DFT results

## glassy InGaZnO4, O atom (bonded to 2 In and 1 Ga; 2.88 Å from the defect) at an O vacancy (charge 0; the missing O was bonded to 3 In; nearest metals In at 1.7 Å, In at 1.8 Å, In at 2.1 Å, Zn at 3.1 Å and In at 3.2 Å)
HSE06 on r²SCAN geometries results
remark: such values missed their lab check; a learned potential made the glass
quadrupole coupling C_Q of ¹⁷O: 5.71 MHz